Computed values

[PBE] hexagonal ZrO in P-62m: bulk modulus K = 196 GPa
[HSE06] BeZnS2 in R3m: theoretical smallest valence-to-conduction band separation at the same k-point = 4.49 eV
[PBEsol+DMFT at 600 K] monoclinic brownmillerite Fe2BiKO5, double counting: following, kelvin: 600: minimum of the magnetic-ion character at the VBM and at the CBM (DMFT, 0 if gapless or if the gap is set by a wide band) = 0.0 %
[HSEsol] SrRaI4 in P2_1/m: magnetization M = 0.00 μB per atom